With DFT (r2SCAN), we obtain for an interstitial I atom (I_i) in Al3Ti (space group I4/mmm) (most stable configuration, I on the site of a displaced Al atom, 4 Ti and 8 Al neighboring I, host Al left off lattice positions) a Bader charge on I of -1.17 e and an I Bader volume of 25.8 Å3.
Calculations on interstitial I (I_i) diffusion in AlOs (space group Pm-3m) (kick-out geometry at rest (I replaces Al, which is ejected), at the highest saddle point of 3D diffusion, nearest neighbours 3 Os + 6 Al, Os host atoms relaxed off their sites) with DFT (r2SCAN) yield a Bader charge on I of -0.63 e and an I Bader volume of 19.2 Å3.